Computed values

According to r2SCAN, the point defect Ge_Si (site 7 of 10) in Sn₂Si₅ (space group P1) (substitution level 1/20) has a length of lattice vector a of 4.053 Å, a lattice constant b of 9.131 Å, a cell length c of 10.02 Å, a ⟨d⟩ from the doped site to its 4 NNs of 2.439 Å and a relative variation of the volume per atom of 0.452 %.
At the optPBE-vdW level, the (100) surface of Pd2AuAg2In2 (space group C2/m) (4.6 Å film) (remark: doubtful) shows a DOS near EF (about ±0.2 eV) of 0.421 states/eV per atom.
According to PBEsol, MgPt₂In (space group I4/mmm) has a mean atomic volume of 16.3 Å^3/atom.
At the PBEsol level, Fe₃GaAl(10-11) (space group R-3m) (4.2 Å thick) shows a magnetic moment of 1.24 μB per atom.
At the HSEsol level, Ir₂CoZn(110) (space group P4mm) (7.6 Å thick) shows a theoretical band gap of 0.00 eV.
According to HSE06+D3, a sheet of HfSn3S5Se3 (space group Pm) (2 layers) has a nearest-neighbor distance averaged over all atoms of 2.570 Å, a thickness d from the bottommost to the topmost atom of 9.456 Å and a mean interlayer d-spacing of 6.262 Å.
According to PET-OMAD-S (machine-learned potential), ZrPdAg(110) (space group I4mm) (4.9 Å thick) has an E_surf of 1.44 J m⁻².
At the PBEsol level, the neutral point defect v_O (site 5 of 8) in CaLa₃Fe₄O₁₂ (space group Pm) (relative to the pure elements, supercell of 40 atoms) (remark: doubtful) shows an E_form of 3.55 eV.